{"compound": "VCrS4", "space_group": "P-6m2", "system": "-0.75% biaxial strain in the (0001) plane", "method": "PBE+D3(BJ)", "density of states within about 0.2 eV of the Fermi energy [states/eV per atom]": 0.366, "DOS spin polarization near E_F [%]": -16.63, "largest local spin magnetic moment μ_spin [Bohr magnetons]": 0.516, "strain-induced change in total energy [meV/atom]": 1.765, "average in-plane stress (σ_xx + σ_yy)/2 (tensile > 0) [GPa]": -1.940}
{"compound": "NiPt3GeSi3", "space_group": "Pm", "system": "at 4 GPa", "method": "r2SCAN", "density of states within about 0.2 eV of the Fermi energy [states/eV per atom]": 0.255}
{"compound": "Ni5Sc", "space_group": "P6/mmm", "system": "-1.2% biaxial strain in the (10-10) plane", "method": "PBE", "density of states within about 0.2 eV of the Fermi energy [states/eV per atom]": 0.999, "DOS spin polarization near E_F [%]": -25.98, "largest local spin magnetic moment μ_spin [Bohr magnetons]": 0.358, "strain-induced change in total energy [meV/atom]": 3.767, "average in-plane stress (σ_xx + σ_yy)/2 (tensile > 0) [GPa]": -3.745}
{"compound": "NbSrO3", "space_group": "P4/mbm", "system": "+1.6% uniaxial strain along [001]", "method": "optB88-vdW", "density of states within about 0.2 eV of the Fermi energy [states/eV per atom]": 0.256}
{"compound": "Ga2ZnTi", "space_group": "P4/mmm", "method": "LDA", "density of states within about 0.2 eV of the Fermi energy [states/eV per atom]": 0.307, "mean Fermi velocity ⟨v_F⟩ [10⁵ m/s]": 6.330}
{"compound": "TiWS3Se", "space_group": "P3m1", "system": "at 6 GPa", "method": "LDA", "density of states within about 0.2 eV of the Fermi energy [states/eV per atom]": 0.300}
{"compound": "RuNi", "space_group": "R-3m", "system": "+3.6% biaxial strain in the (0001) plane, other dimensions held", "method": "PBEsol", "density of states within about 0.2 eV of the Fermi energy [states/eV per atom]": 1.551, "mean Fermi velocity ⟨v_F⟩ [10⁵ m/s]": 2.943, "strain-induced change in total energy [meV/atom]": 58.49, "average in-plane stress (σ_xx + σ_yy)/2 (tensile > 0) [GPa]": 19.90}
{"compound": "corundum V2O3", "space_group": "R-3c", "method": "optB88-vdW", "remark": "not the ground state", "density of states within about 0.2 eV of the Fermi energy [states/eV per atom]": 0.874, "largest local spin magnetic moment μ_spin [Bohr magnetons]": 1.191, "experimental value": "ordered moment 1.2 μB (for V)"}
{"compound": "NiLi", "space_group": "Pm-3m", "method": "r2SCAN", "density of states within about 0.2 eV of the Fermi energy [states/eV per atom]": 0.690}
{"compound": "FeMnBi2O6", "space_group": "R3", "method": "LAK", "density of states within about 0.2 eV of the Fermi energy [states/eV per atom]": 0.421, "DOS spin polarization near E_F [%]": -24.46, "largest local spin magnetic moment μ_spin [Bohr magnetons]": 3.776}
{"compound": "Bi3Sb", "space_group": "Cm", "system": "+1.5% uniaxial strain along [100]", "method": "PBE", "remark": "doubtful", "density of states within about 0.2 eV of the Fermi energy [states/eV per atom]": 0.094}
{"compound": "CdSe", "space_group": "Fm-3m", "method": "r2SCAN", "remark": "doubtful", "density of states within about 0.2 eV of the Fermi energy [states/eV per atom]": 0.064}
{"compound": "ordered InAs0.2Sb0.8", "space_group": "R3m", "method": "r2SCAN", "remark": "doubtful", "density of states within about 0.2 eV of the Fermi energy [states/eV per atom]": 0.020}
{"compound": "CuRe", "space_group": "P4/mmm", "system": "on the lattice of TaCu", "method": "PBE", "density of states within about 0.2 eV of the Fermi energy [states/eV per atom]": 0.819, "mean Fermi velocity ⟨v_F⟩ [10⁵ m/s]": 4.423}
{"compound": "PtS", "system": "2D form", "method": "PBEsol", "density of states within about 0.2 eV of the Fermi energy [states/eV per atom]": 0.526}
{"compound": "Al3Ni5", "space_group": "Cmmm", "system": "-3% biaxial strain in the (001) plane", "method": "PBEsol", "remark": "doubtful: the k-mesh, or the interpolation on it, may be too coarse", "density of states within about 0.2 eV of the Fermi energy [states/eV per atom]": 0.489}